[GGA-PBEsol] Rb2SnBrClI4 (I4mm): lowest optical phonon at the zone centre (negative if imaginary) = -30.09 cm⁻¹
[GGA-PBEsol] TaZrYLu (Pmm2): density of states within about 0.2 eV of the Fermi level = 0.973 states/eV per atom, mean Fermi velocity = 2.534 10⁵ m/s
[CHGNet 0.3.0 (machine-learned potential)] VBiBa₂O₆ (P4/mmm): lowest optical phonon at the zone centre (negative if imaginary) = -261.2 cm⁻¹
[GGA-PBEsol] Ti4CN3 (Pmmm), at 12 GPa: lattice constant a = 2.950 Å, lattice constant b = 4.170 Å, lattice constant c = 11.81 Å, density = 5.613 g/cm³, mean distance to the nearest neighbour = 2.079 Å, shortest distance from C to its first shell of neighbours = 2.073 Å